MgYRhCu (F-43m) | HSE03 | calculated electronic band gap 0.00 eV
Ti4AuGaC2 (No. 187) | HISS | calculated electronic band gap 0.00 eV